Relaxed structures from a DFT study of O on Sb's site at the Al core of the 30° Shockley partial in AlSb (F-43m)

They can include metastable forms and reference structures, such as a clean host or a free molecule. Learned potentials proposed many of the starting structures, and made any amorphous part.

The defect in the dipole's cell (Al288OSb287, charge +1), relaxed in r2SCAN:
576
Lattice="23.3494 -21.4254 1.0394 22.1577 21.4254 -0.9375 0 0 17.4789" pbc="T T T"
Sb 13.604 10.254 -0.377
Al 16.147 11.132 -0.251
Al 31.293 11.138 -0.334
Sb 18.733 6.683 -0.203
Sb 26.317 6.663 -0.182
Al 28.828 7.55 -0.245
Al 21.264 7.56 -0.174
Sb 21.228 10.235 -0.189
Sb 28.792 10.221 -0.249
Al 23.754 11.117 -0.19
Sb 16.166 13.818 -0.221
Sb 23.75 13.793 -0.151
Al 18.708 14.694 -0.152
Al 26.269 14.68 -0.185
Sb 23.89 3.104 -0.085
Al 18.81 4.01 -0.131
Al 26.404 3.992 -0.111
Sb 18.766 17.375 -0.059
Sb 26.291 17.357 -0.102
Al 21.31 18.275 -0.04
Sb 14.125 -0.487 0.143
Sb 21.528 -0.448 0.074
Sb 29.278 -0.423 0.109
Al 24.048 0.434 0.066
Al 16.584 0.457 0.058
Al 31.759 0.651 0.061
Sb 26.781 -3.993 0.249
Al 21.662 -3.118 0.198
Al 14.145 -3.168 0.301
Al 29.323 -3.109 0.32
Sb 31.899 -7.567 0.45
Al 11.684 -6.864 0.495
Sb 11.712 -4.235 0.506
Sb 9.135 -7.632 0.638
Al 34.379 -6.521 0.622
Sb 34.304 -3.764 0.654
Al 6.636 -3.154 0.768
Al 36.921 -3.119 0.902
Sb 6.686 -0.461 0.928
Al 4.233 0.479 1.039
Sb 44.844 -0.466 1.167
Sb 36.967 -0.422 1.234
Al 42.339 0.448 1.232
Sb 4.6 3.135 1.317
Al 34.543 0.767 1.384
Al 7.172 4.005 1.396
Al 37.6 4.081 1.54
Sb 7.233 6.684 1.502
O 32.799 0.405 1.567
Sb 37.604 6.74 1.62
Sb 35.056 3.302 1.749
Al 9.786 7.54 1.714
Sb 12.442 3.071 1.833
Al 32.583 7.621 1.806
Sb 32.571 10.28 1.831
Al 12.333 11.174 1.782
Sb 14.91 6.683 1.881
Sb 30.102 6.668 1.934
Sb 17.424 10.247 1.945
Al 27.531 11.104 1.947
Sb 10.433 -0.669 1.995
Al 14.972 4.004 1.962
Al 30.197 3.991 2.007
Sb 22.532 6.668 2.019
Al 17.448 7.567 1.968
Al 25.053 7.55 2.004
Sb 25.013 10.224 1.992
Al 19.959 11.126 1.994
Sb 19.969 13.804 2.032
Sb 27.519 13.777 1.982
Al 22.499 14.691 2.045
Sb 20.088 3.113 2.076
Sb 27.689 3.089 2.062
Al 22.612 3.995 2.086
Sb 22.547 17.369 2.135
Al 25.073 18.274 2.11
Sb 25.362 -0.458 2.244
Al 27.891 0.412 2.245
Sb 17.751 -0.447 2.301
Al 12.822 0.445 2.259
Al 20.264 0.446 2.256
Sb 20.387 -18.299 2.382
Al 22.914 -17.39 2.351
Sb 22.986 -14.715 2.437
Sb 22.943 -4.012 2.389
Al 17.886 -3.12 2.411
Al 25.468 -3.128 2.407
Al 17.967 -13.805 2.486
Al 25.517 -13.822 2.453
Sb 17.973 -11.135 2.524
Sb 25.548 -11.143 2.489
Al 28.082 -10.254 2.544
Al 20.493 -10.247 2.482
Sb 20.475 -7.573 2.469
Sb 28.086 -7.572 2.523
Al 15.424 -6.701 2.549
Al 22.998 -6.686 2.46
Sb 15.383 -4.027 2.501
Sb 30.608 -4.009 2.539
Al 30.627 -6.689 2.616
Al 10.396 -3.283 2.617
Sb 33.16 -11.188 2.71
Al 12.935 -10.281 2.666
Sb 12.922 -7.62 2.706
Sb 35.691 -7.547 2.778
Al 7.869 -6.758 2.836
Sb 7.881 -4.094 2.901
Al 33 -2.748 2.889
Al 38.237 -6.691 2.986
Al 8.152 0.454 2.998
Sb 38.275 -3.998 3.069
Al 40.836 -3.137 3.158
Sb 3.056 -0.468 3.231
Sb 40.951 -0.445 3.348
Al 0.56 0.452 3.288
Al 32.081 -0.155 3.359
Al 38.44 0.515 3.404
Sb 8.498 3.078 3.566
Sb 38.763 3.16 3.725
Al 36.362 7.592 3.838
Sb 11.072 6.61 3.929
Sb 31.48 2.745 4.012
Al 11.078 3.906 3.95
Al 33.747 4.081 3.964
Sb 33.84 6.738 3.972
Al 13.606 7.552 4.042
Sb 13.603 10.25 3.991
Al 31.303 11.141 4.029
Al 28.843 7.547 4.121
Sb 28.8 10.222 4.121
Al 16.142 11.14 4.115
Sb 16.155 13.83 4.142
Sb 16.262 3.113 4.188
Al 18.8 3.999 4.242
Al 26.41 3.982 4.23
Sb 18.726 6.675 4.167
Sb 26.329 6.658 4.181
Al 21.258 7.557 4.197
Sb 21.227 10.233 4.18
Al 23.754 11.119 4.181
Sb 23.76 13.797 4.218
Al 18.697 14.704 4.213
Al 26.283 14.688 4.183
Sb 29.362 -0.484 4.314
Sb 23.895 3.1 4.275
Sb 18.745 17.386 4.301
Sb 26.332 17.369 4.264
Al 21.286 18.279 4.325
Sb 21.568 -0.454 4.43
Al 24.08 0.43 4.411
Sb 24.153 -18.297 4.529
Al 26.693 -17.392 4.549
Al 16.422 0.45 4.454
Al 19.14 -17.387 4.576
Sb 26.772 -14.716 4.641
Al 21.725 -13.82 4.627
Sb 19.158 -4.018 4.592
Sb 26.735 -4.028 4.616
Al 21.671 -3.126 4.564
Sb 13.889 -0.468 4.568
Sb 19.2 -14.712 4.66
Al 29.314 -13.834 4.716
Sb 29.352 -11.152 4.742
Sb 21.747 -11.144 4.665
Al 16.714 -10.26 4.722
Al 24.274 -10.256 4.669
Sb 16.697 -7.59 4.716
Sb 24.263 -7.581 4.653
Al 19.211 -6.691 4.656
Al 26.793 -6.7 4.691
Al 14.101 -3.138 4.676
Al 29.257 -3.138 4.652
Sb 14.206 -11.176 4.812
Sb 31.906 -7.58 4.829
Al 31.893 -10.272 4.873
Al 11.624 -6.693 4.873
Al 34.436 -6.651 4.949
Sb 11.59 -3.996 4.89
Sb 34.453 -3.954 4.9
Sb 9.127 -7.617 5.006
Al 6.701 -3.16 5.132
Sb 6.96 -0.477 5.239
Al 37.009 -3.143 5.282
Al 4.427 0.449 5.369
Sb 44.743 -0.459 5.525
Sb 37.294 -0.463 5.622
Al 42.23 0.456 5.581
Sb 4.63 3.12 5.676
Al 7.19 3.995 5.747
Sb 7.243 6.677 5.859
Al 37.594 4.107 5.957
Sb 37.616 6.759 6.017
Sb 35.077 3.291 6.146
Al 9.791 7.537 6.078
Al 35.013 0.675 6.221
Sb 12.402 3.046 6.226
Al 30.228 3.828 6.202
Sb 30.127 6.55 6.24
Al 32.575 7.595 6.171
Sb 32.565 10.258 6.19
Al 12.339 11.158 6.161
Al 14.95 3.98 6.341
Sb 14.897 6.665 6.256
Al 17.438 7.558 6.336
Sb 17.419 10.24 6.308
Al 27.531 11.098 6.313
Sb 20.096 3.112 6.441
Sb 27.69 3.059 6.397
Al 22.62 3.992 6.447
Sb 22.534 6.665 6.385
Al 25.057 7.542 6.363
Sb 25.012 10.217 6.359
Al 19.954 11.124 6.36
Sb 19.967 13.805 6.391
Sb 27.512 13.77 6.356
Al 22.497 14.694 6.406
Sb 32.748 -0.516 6.479
Al 27.951 0.392 6.482
Sb 22.549 17.373 6.487
Al 25.075 18.282 6.461
Sb 17.779 -0.454 6.605
Sb 25.397 -0.467 6.58
Al 20.285 0.443 6.588
Sb 20.358 -18.299 6.749
Al 22.892 -17.394 6.718
Sb 22.973 -14.719 6.805
Al 25.505 -13.823 6.824
Sb 20.472 -7.572 6.845
Al 22.994 -6.689 6.832
Sb 15.384 -4.039 6.841
Sb 22.935 -4.015 6.765
Al 17.886 -3.126 6.764
Al 25.457 -3.136 6.774
Al 12.674 0.428 6.812
Al 17.975 -13.796 6.865
Sb 17.974 -11.129 6.902
Sb 25.54 -11.147 6.858
Al 28.075 -10.265 6.916
Al 20.494 -10.245 6.856
Sb 28.075 -7.588 6.891
Al 15.425 -6.713 6.901
Sb 30.594 -4.018 6.881
Al 12.929 -10.3 6.996
Sb 12.922 -7.637 6.997
Al 30.609 -6.693 6.987
Al 33.143 -3.105 7.039
Sb 33.163 -11.194 7.08
Sb 35.705 -7.572 7.166
Al 7.862 -6.769 7.213
Al 10.37 -3.279 7.192
Sb 7.859 -4.108 7.308
Al 38.246 -6.701 7.373
Sb 38.291 -4.013 7.479
Al 40.85 -3.141 7.546
Sb 3.084 -0.456 7.514
Al 0.578 0.456 7.586
Al 7.996 0.481 7.553
Sb 10.369 -0.662 7.809
Sb 41.006 -0.458 7.783
Al 38.508 0.485 7.904
Sb 8.459 3.108 7.957
Sb 38.772 3.152 8.118
Al 36.355 7.635 8.222
Al 11.055 3.92 8.334
Sb 11.063 6.619 8.304
Sb 33.841 6.762 8.349
Al 33.821 4.104 8.376
Al 13.603 7.549 8.418
Al 28.857 7.485 8.439
Sb 13.606 10.244 8.371
Al 31.293 11.123 8.385
Sb 31.386 3.089 8.499
Sb 26.331 6.638 8.537
Sb 18.731 6.683 8.534
Sb 21.224 10.236 8.548
Sb 28.803 10.173 8.463
Al 16.148 11.127 8.487
Al 23.751 11.117 8.546
Sb 16.172 13.811 8.515
Al 26.264 14.684 8.549
Sb 16.284 3.115 8.556
Sb 23.903 3.092 8.636
Al 18.812 4.009 8.606
Al 26.424 3.963 8.589
Al 21.262 7.56 8.562
Sb 23.744 13.794 8.586
Al 18.711 14.694 8.584
Sb 26.285 17.361 8.635
Al 31.561 0.427 8.687
Sb 18.775 17.373 8.672
Al 21.314 18.278 8.695
Sb 29.075 -0.484 8.773
Sb 21.553 -0.45 8.795
Al 24.086 0.422 8.757
Al 16.587 0.458 8.799
Sb 24.156 -18.296 8.884
Al 26.699 -17.396 8.902
Al 21.66 -3.122 8.935
Sb 14.127 -0.488 8.883
Al 19.136 -17.387 8.958
Sb 19.206 -14.712 9.036
Sb 26.775 -14.721 9
Al 21.728 -13.82 9.001
Sb 21.749 -11.145 9.036
Al 24.275 -10.258 9.041
Sb 24.262 -7.584 9.023
Al 19.201 -6.682 9.027
Sb 19.143 -4.008 8.964
Sb 26.743 -4.03 8.979
Al 14.145 -3.171 9.04
Al 29.274 -3.147 9.022
Al 29.319 -13.846 9.079
Sb 29.353 -11.162 9.11
Al 16.709 -10.245 9.095
Sb 16.684 -7.574 9.09
Al 26.79 -6.703 9.059
Sb 14.189 -11.125 9.188
Al 31.892 -10.275 9.241
Sb 31.904 -7.582 9.196
Al 11.682 -6.871 9.231
Sb 11.712 -4.24 9.243
Al 34.438 -6.652 9.326
Sb 34.468 -3.954 9.276
Sb 9.134 -7.644 9.367
Al 6.631 -3.153 9.504
Al 37.018 -3.078 9.669
Sb 6.678 -0.46 9.662
Al 4.222 0.479 9.772
Sb 44.864 -0.464 9.884
Al 42.367 0.452 9.941
Sb 37.164 -0.402 10.059
Sb 4.596 3.135 10.055
Al 7.169 4.003 10.136
Sb 7.231 6.683 10.243
Al 37.568 4.097 10.337
Sb 37.619 6.754 10.38
Sb 35.065 3.269 10.538
Al 9.784 7.538 10.456
Al 32.574 7.641 10.538
Al 12.337 11.161 10.537
Sb 12.443 3.071 10.573
Sb 14.908 6.687 10.63
Sb 32.565 10.296 10.56
Sb 10.429 -0.669 10.734
Al 14.972 4.007 10.705
Al 30.159 3.993 10.705
Sb 22.539 6.662 10.749
Sb 30.097 6.668 10.655
Al 25.063 7.538 10.725
Al 17.448 7.567 10.708
Sb 17.423 10.246 10.687
Sb 25.017 10.214 10.72
Al 19.958 11.126 10.734
Al 27.537 11.091 10.655
Sb 27.519 13.768 10.706
Sb 20.097 3.112 10.81
Sb 27.662 3.094 10.804
Al 22.624 3.987 10.812
Sb 19.965 13.805 10.774
Al 22.496 14.692 10.785
Sb 32.738 -0.468 10.937
Sb 22.542 17.371 10.877
Al 25.069 18.274 10.851
Sb 25.324 -0.467 10.986
Sb 17.77 -0.444 11.037
Al 12.82 0.444 10.998
Al 20.291 0.445 10.988
Al 27.828 0.426 10.956
Sb 20.387 -18.297 11.116
Al 22.911 -17.392 11.086
Sb 22.939 -4.015 11.129
Al 25.463 -3.137 11.143
Sb 22.986 -14.717 11.174
Al 17.973 -13.794 11.235
Al 25.515 -13.828 11.192
Sb 25.542 -11.151 11.228
Al 20.496 -10.243 11.223
Sb 20.473 -7.571 11.209
Al 22.995 -6.688 11.199
Sb 15.386 -4.024 11.24
Al 17.89 -3.117 11.151
Sb 17.977 -11.127 11.266
Al 28.075 -10.268 11.283
Sb 28.069 -7.591 11.26
Al 15.425 -6.698 11.288
Sb 30.562 -4.026 11.26
Al 35.044 0.731 11.349
Al 12.934 -10.275 11.406
Sb 12.923 -7.615 11.444
Al 30.601 -6.702 11.353
Al 10.394 -3.285 11.353
Al 33.081 -3.092 11.367
Sb 33.16 -11.19 11.454
Sb 35.706 -7.567 11.543
Al 7.868 -6.761 11.564
Sb 7.878 -4.096 11.635
Al 38.255 -6.71 11.733
Al 8.145 0.452 11.736
Sb 38.316 -4.028 11.822
Al 40.874 -3.149 11.909
Sb 3.054 -0.467 11.969
Al 0.559 0.454 12.026
Sb 41.133 -0.476 12.112
Al 38.648 0.419 12.183
Sb 8.496 3.077 12.305
Sb 38.798 3.113 12.462
Al 36.368 7.631 12.583
Al 11.077 3.905 12.69
Al 33.866 4.206 12.728
Sb 11.072 6.61 12.67
Sb 33.832 6.84 12.718
Al 13.603 7.56 12.793
Al 28.825 7.579 12.834
Sb 28.794 10.247 12.844
Sb 13.597 10.263 12.757
Al 31.301 11.158 12.76
Sb 16.268 3.114 12.926
Sb 31.434 3.124 12.889
Sb 18.731 6.674 12.905
Sb 26.323 6.665 12.919
Al 21.265 7.553 12.931
Sb 21.232 10.231 12.917
Al 16.143 11.134 12.863
Al 23.76 11.115 12.913
Sb 16.156 13.819 12.897
Al 26.286 14.681 12.914
Sb 23.888 3.102 13.018
Al 18.808 3.998 12.978
Al 26.395 3.99 12.981
Sb 23.762 13.794 12.953
Al 18.698 14.694 12.964
Sb 26.332 17.365 13.001
Sb 18.747 17.373 13.064
Al 21.288 18.274 13.078
Sb 29.07 -0.461 13.193
Sb 21.578 -0.45 13.181
Al 24.091 0.436 13.176
Al 31.56 0.445 13.164
Al 16.431 0.451 13.188
Sb 24.152 -18.295 13.266
Al 19.142 -17.39 13.318
Al 26.693 -17.391 13.288
Sb 19.165 -4.011 13.333
Al 21.679 -3.121 13.308
Sb 13.895 -0.465 13.304
Sb 19.214 -14.712 13.4
Sb 26.774 -14.715 13.382
Al 21.734 -13.817 13.368
Sb 21.752 -11.141 13.405
Al 24.277 -10.253 13.409
Sb 24.263 -7.578 13.394
Al 19.218 -6.682 13.397
Al 26.792 -6.697 13.43
Sb 26.741 -4.022 13.355
Al 14.103 -3.135 13.413
Al 29.267 -3.128 13.41
Al 29.315 -13.83 13.457
Sb 29.354 -11.147 13.483
Al 16.725 -10.241 13.463
Sb 16.704 -7.574 13.457
Sb 14.218 -11.143 13.556
Al 31.894 -10.259 13.611
Sb 31.909 -7.564 13.563
Al 11.624 -6.684 13.609
Sb 11.591 -3.989 13.627
Sb 34.457 -3.898 13.623
Sb 9.126 -7.604 13.74
Al 34.435 -6.609 13.688
Al 6.7 -3.164 13.87
Al 37.045 -3.114 14.002
Sb 6.955 -0.479 13.978
Al 35.121 0.745 13.973
Al 4.421 0.449 14.112
Sb 44.79 -0.467 14.293
Sb 37.426 -0.478 14.383
Al 42.292 0.449 14.362
Sb 4.629 3.121 14.417
Al 7.189 3.997 14.486
Sb 7.244 6.681 14.6
Al 37.607 4.109 14.662
Sb 37.637 6.765 14.743
Al 9.793 7.543 14.817
Sb 35.121 3.27 14.856
Al 32.568 7.668 14.912
Sb 32.563 10.317 14.937
Al 12.322 11.21 14.916
Sb 12.404 3.046 14.964
Al 30.127 4.059 15.016
Sb 14.901 6.663 14.997
Sb 30.082 6.721 15.017
Al 14.952 3.978 15.079
Sb 22.535 6.668 15.125
Al 25.056 7.55 15.107
Al 17.442 7.556 15.076
Sb 17.423 10.238 15.053
Sb 25.013 10.222 15.098
Al 19.96 11.119 15.101
Al 27.53 11.104 15.052
Sb 19.972 13.799 15.139
Sb 27.513 13.774 15.094
Al 22.503 14.689 15.148
Sb 20.096 3.115 15.184
Sb 27.657 3.108 15.178
Al 22.618 3.996 15.195
Sb 22.553 17.367 15.236
Al 25.08 18.276 15.204
Sb 17.779 -0.451 15.344
Al 20.284 0.447 15.333
Sb 25.364 -0.45 15.397
Sb 33.03 -0.335 15.367
Al 27.888 0.444 15.393
Sb 20.377 -18.299 15.489
Al 22.904 -17.391 15.462
Sb 22.983 -14.714 15.547
Sb 22.95 -4.005 15.509
Al 17.89 -3.122 15.505
Al 25.475 -3.123 15.527
Al 12.674 0.428 15.548
Al 17.988 -13.786 15.598
Al 25.512 -13.815 15.565
Sb 17.986 -11.118 15.64
Sb 25.547 -11.137 15.598
Al 20.504 -10.236 15.596
Sb 20.48 -7.563 15.586
Sb 28.085 -7.568 15.63
Al 15.431 -6.7 15.642
Al 23.003 -6.679 15.575
Sb 15.387 -4.029 15.58
Sb 30.601 -3.977 15.627
Al 12.936 -10.272 15.735
Al 28.082 -10.25 15.656
Sb 12.927 -7.615 15.737
Al 30.617 -6.665 15.718
Sb 33.162 -11.183 15.818
Al 33.122 -3.009 15.751
Sb 35.666 -7.497 15.942
Al 10.371 -3.278 15.932
Al 7.865 -6.768 15.955
Sb 7.86 -4.107 16.047
Al 38.233 -6.7 16.117
Sb 38.264 -4.018 16.221
Al 40.832 -3.145 16.3
Sb 3.094 -0.461 16.268
Al 7.995 0.48 16.292
Al 0.591 0.453 16.355
Sb 10.37 -0.661 16.548
Sb 41.019 -0.466 16.553
Al 38.515 0.466 16.622
Sb 8.46 3.108 16.695
Sb 38.793 3.132 16.823
Al 36.373 7.658 16.935
Al 33.841 4.172 17.022
Sb 11.064 6.621 17.041
Al 11.056 3.921 17.071
Sb 33.855 6.816 17.067
Sb 31.376 3.248 17.21
Al 13.602 7.556 17.152
Sb 16.284 3.114 17.294
Sb 24.162 -18.296 17.631
Al 26.703 -17.393 17.646
Al 19.153 -17.39 17.694
Sb 26.778 -14.716 17.742
Al 21.733 -13.815 17.74
Sb 19.146 -4.005 17.704
Sb 19.211 -14.713 17.771
Al 29.322 -13.839 17.82
Sb 29.356 -11.152 17.85
Sb 21.758 -11.138 17.776
Al 16.717 -10.235 17.831
Al 24.284 -10.244 17.781
Sb 16.689 -7.566 17.83
Sb 24.281 -7.566 17.764
Al 19.206 -6.678 17.767
Al 26.812 -6.674 17.802
Sb 14.198 -11.107 17.923
Al 31.895 -10.264 17.978
